Ta3N5 (tantalum(V) nitride) (Cmcm), Be_Ta defect, occupying 8f with 6 N neighbours at an average 2.09 Å by DD-RSH-CAM (remark: this charge state isn't settled) => distance from the Be atom to its nearest neighbour, N (charge +1) 1.74 Å, displacement of the Be atom from the lattice site (charge +1) 0.61 Å, distance from the Be atom to its nearest neighbour, N (charge -3) 1.64 Å, displacement of the Be atom from the lattice site (charge -3) 0.81 Å